monoclinic ZrO₂(1̄11) hydroxylated to 4.5 bridged OH groups/nm², surface Zr atom (bonded to 6 O, and to N of the adsorbate; 1.5 Å below the adsorbate-free surface's top heavy atom; one of 2 alike) beside intact adsorbed HfCp(NMe2)3, surface concentration Γ = 0.75 nm⁻² by r²SCAN ΔSCF on r²SCAN+rVV10 geometries (remark: its lab check passed, but had no case like this; partly dissociated, with a bond stretched by over 18%; at best metastable, as a reacted form is lower; a bond of the surface opens; less sure for a transition metal in a compound) -> initial-state component of the Zr 3d5/2 binding energy shift with respect to the substrate line 0.01 eV